Calculated properties

We ran HISS + one-dimensional multiphonon theory with HSE06 coupling on Ta on Hf's site in HfZrO4 (space group Pc) (net spin 0 μB at charge -3 and 1 μB at charge -4) (remark: the carrier changes its orbital on the way; from an extrapolated curve; the repulsion is overstated; such values missed their lab check badly, and real capture can be far faster) and found that its direct multiphonon capture cross-section at 300 K (electron capture at charge -3) is 1e-21 cm². When an interstitial hydrogen atom (H_{i}) in hexagonal boron nitride (total magnetic moment 1 μB for q = 0 and 0 μB for q = -1) is calculated with r2SCAN + one-dimensional multiphonon theory with HSE06 coupling (remark: one charge is never the lowest (negative U); such values missed their lab check badly, and real capture can be far faster), the direct multiphonon capture cross-section at 300 K (electron capture at charge 0) is 9.4e-20 cm². We ran HISS + one-dimensional multiphonon theory with HSE06 coupling on cobalt on the indium site (Co_{In}) in bixbyite indium(III) oxide (space group Ia-3) (In site surrounded by 6 O atoms averaging 2.18 Å away, m_tot(q = +1) = 3 μB, m_tot(q = 0) = 4 μB, q = +1 not in its ground-state configuration) (remark: other routes probably dominate; such values missed their lab check badly, and real capture can be far faster) and found that its direct multiphonon capture cross-section at 300 K (electron capture at charge +1) is 8.3e-20 cm². When the magnesium–titanium complex (Mg_{Hf}–Ti_{Hf}) in monoclinic hafnia (space group P2_1/c) (spin-polarized, total moment 0 μB at charge state 0 and 1 μB at charge state -1, not the lowest-energy structure but a metastable one at charge state -1) is calculated with DD-r2SCAN + one-dimensional multiphonon theory with HSE06 coupling (remark: one charge is never the lowest (negative U); from an extrapolated curve; such values missed their lab check badly, and real capture can be far faster), the direct multiphonon capture cross-section at 300 K (electron capture at charge 0) is 4.9e-19 cm².